Simulation summary

| Crystal | Symmetry | System | Method | Remark | Result |
|---|---|---|---|---|---|
| ZrS2I2 | C2/m | - | DFT (LDA) | - | hole effective mass (harmonic mean over directions) 2.137 m0 |
| LaAu₄Ga₃ | P4/mmm | neutral gallium-on-gold antisite, 32-atom cell, from the pure elements | DFT-r2SCAN | - | formation energy E_f 0.16 eV |
| La₂Pd₂Ge(101) slab | P4/mbm | 10.6 Å film | rev-vdW-DF2 | - | density of states within about 0.2 eV of the Fermi energy 0.592 states/eV per atom |
| Ru₃Ga₂Al(010) slab | Cmmm | 6.3 Å film | r2SCAN+SOC | - | work function φ 4.64 eV |
| InGa₄PSb₄(112̄0) slab | R3m | 4.3 Å film | DFT-PBEsol | - | CBM depth below vacuum 3.85 eV |
| FeNi5 | P4/mmm | (110) surface, 5.2 Å film | DFT (LDA) | - | density of states within about 0.2 eV of the Fermi energy 1.560 states/eV per atom; electron spin polarization in an energy window around EF -65.04 %; maximum local spin moment 3.011 μ_B |
| alpha-TiCr₂ | - | lanthanum-for-titanium substitution, 1 in 8 | MS1 | - | ΔE_sub 3.68 eV |
| LaTiPt2Zn | I-4m2 | - | DFT-HSE06 | doubtful: it includes the strain energy of another functional's geometry | ΔEf -0.94 eV atom⁻¹ |